First-principles data

1. C5 Ti4 Zr2 (R-3m, rhombohedral), neutral point defect Ti_i, 33 atoms per supercell, pure elements as reference: PET-OMat-S (machine-learned potential) energy of formation 1.65 eV
2. Sc4GeAsTe2 (P2/m), neutral Ge vacancy, 32-atom cell, from the pure elements: SOGGA11 (remark: doubtful: it includes the strain energy of another functional's geometry) energy of formation 2.78 eV
3. Pt1 Si2 Ti2(100) slab (P4/mbm, tetragonal), film thickness 12.4 Å: PBEsol WF 3.97 eV
4. Sr2SnO4 (strontium orthostannate) (P42/ncm), Re substituting for Sn, 1 in 4: TASK net spin magnetic moment per cell 3 μ_B, largest single-site spin moment (m_max) 2.627 μ_B
5. Ir1 Ni1 Sb2 Sr1 (P4/nmm, tetragonal): PBEsol (remark: without LO-TO splitting) highest optical phonon frequency at Γ 218 cm⁻¹
6. In1 Ru3 Sc2 (Cmmm, orthorhombic): r²SCAN enthalpy of formation -0.43 eV/atom
7. Mg2NiS2O2 (Cmmm): r²SCAN (remark: doubtful: the cell and its end members may not have kept one structure) mixing enthalpy with respect to Cmmm Mg2NiO4 and Cmmm Mg2NiS4 170.9 meV/atom
8. Pt1 Ti3 (Pm-3n, cubic), point defect Lu_Pt, 1 in every 8 substituted: PBEsol substitution energy E_sub 4.31 eV
9. As1 Si1 Te2 Ti2, neutral point defect v_Si in a sheet, simulation box of 24 atoms: PBEsol density of states within about 0.4 eV of the Fermi energy 0.497 states/eV per atom
10. La2 O2 Pd1 (I4/mmm, tetragonal): HSE06 calculated lowest direct band-gap energy E_dir 0.539 eV
11. vacancy-ordered double perovskite cesium hexabromotellurate(IV): PBEsol enthalpy of formation -1.26 eV/atom
12. Al1 Pd5 Zn4(110) slab (P4/mmm, tetragonal), film thickness 8.6 Å: PET-OMat-S (machine-learned potential) surface energy 1.04 J m-2
13. Co3 Rh1(311) slab (Pm-3m, cubic), film thickness 6.5 Å: r²SCAN WF 4.56 eV
14. Ba2 Mg17 (R-3m, rhombohedral), point defect Ca_Ba, 1 in every 4 substituted: r2SCAN-L (remark: doubtful: it includes the strain energy of another functional's geometry) substitution energy E_sub 0.54 eV
15. V2S3 (divanadium trisulfide) (R-3c, rhombohedral), (10-11) facet, film thickness 7.0 Å: r²SCAN (remark: doubtful) surface energy 0.55 J m-2
16. Al3 Cu2 Rh1 (P4/mmm, tetragonal): r²SCAN a 2.997 Å, c 8.712 Å, ρ 6.597 g/cm^3, average nearest-neighbor distance 2.565 Å, shortest interatomic distance 2.562 Å
17. Pt1 Rh1 Y1 (Imma, orthorhombic), neutral point defect v_Rh, 36 atoms per supercell, pure elements as reference: r²SCAN energy of formation 2.10 eV
18. Hf1 Mg2 Rh4 Zr1 (P4/mmm, tetragonal), neutral point defect v_Rh, 32 atoms per supercell, pure elements as reference: PBEsol energy of formation 2.54 eV
19. Hf1 Se6 Ta1 Zr1, neutral point defect Ta_Hf in a sheet, simulation box of 36 atoms: PBEsol WF 5.09 eV
20. Zr4V8W4C7N (Fmm2): PBEsol average volume per atom 12.0 Å3/atom
21. Fe3Pt2Pd (P2/m): r²SCAN (remark: doubtful: it includes the strain energy of another functional's geometry) enthalpy of formation -0.26 eV/atom
22. Ge6 Ta1 Zr2 (C222, orthorhombic): TPSS (remark: doubtful: it includes the strain energy of another functional's geometry) enthalpy of formation -0.54 eV/atom
23. La2BiSbTe2 (P-4m2), neutral Bi-on-La antisite, 24-atom cell: HSE06 calculated gap between the highest occupied and lowest unoccupied levels 0.000 eV
24. NiAgCu3 (Cm): r²SCAN a 4.545 Å, unit cell dimension b 2.625 Å, c 10.59 Å, ρ 9.482 g/cm^3, average nearest-neighbor distance 2.516 Å, mean Ag–neighbor distance (12 nearest neighbors) 2.675 Å
25. As1 Ga2 In1 N2 (P3m1, trigonal), point defect Pb_In (site 2 of 2), 1 in every 8 substituted: HSE06 calculated gap between the highest occupied and lowest unoccupied levels 0.000 eV
26. Al3 Ga4 In1 N8 (Pm, monoclinic), point defect C_N (site 3 of 8), 1 in every 16 substituted: r²SCAN substitution energy E_sub 3.96 eV
27. Fe4CoNi15 (P4/mmm): r2SCAN+rVV10 (remark: doubtful: it includes the strain energy of another functional's geometry) enthalpy of formation -0.10 eV/atom
28. OsCl4 (osmium(IV) chloride) (Cmmm, orthorhombic): mTASK largest single-site spin moment (m_max) 1.608 μ_B
29. Cu2GeO3 (Cc): r2SCAN+D3(BJ) electron band mass 0.73 m_e
30. Ge2 S1 Sn2 Te3 (Pm, monoclinic): r2SCAN+rVV10 a 4.686 Å, unit cell dimension b 4.148 Å, c 11.68 Å, ρ 5.835 g/cm^3, average nearest-neighbor distance 2.672 Å, mean S NN distance 2.367 Å
31. Cd2 Hg1 (I4/mmm, tetragonal): LDA density of states within about 0.2 eV of the Fermi energy 0.289 states/eV per atom, mean Fermi velocity ⟨vF⟩ 12.85 10⁵ m/s
32. Co3Pt5 (P4/mmm): r2SCAN+SOC net spin moment 0.99 Bohr magnetons per atom